Calculated properties

Pd5Pt3As16 (P-1), no spin by r2SCAN+rVV10 → energy of formation -0.45 eV per atom
ordered inverse spinel MgGa₂O₄(001) surface (P4₁22) by DFT (r2SCAN) (remark: may be polar) → surface energy 2.24 J/m²
pyrite-type RhSe2 (Pa-3), (100) surface, slab: large by BEEF-vdW, on RPBE's structures → adsorption energy of O by BEEF-vdW 1.86 eV, adsorption energy of OOH by BEEF-vdW 3.52 eV, adsorption energy of O less that of OOH by BEEF-vdW -1.66 eV
K3GdBr6 (P21/c), (101) surface by DFT (r2SCAN) → ionization potential 6.12 eV